{"compound": "TlInTiF6", "space_group": "Cm", "method": "PBEsol", "ΔE_f [eV/atom]": -2.7}
{"compound": "Ga5N2P2As", "space_group": "Imm2", "method": "PBEsol", "ΔE_f [eV/atom]": -0.3}